Simulation summary

Compound; Space group; Case; Functional; Density of states within about 0.4 eV of the Fermi level [states/eV per atom]
Ru3WTa4; I4/mmm, No. 139; -; GGA-PBEsol; 0.863
CoSi4; I4/mmm, No. 139; indium on the silicon site, 1 out of 20; BEEF-vdW; 0.303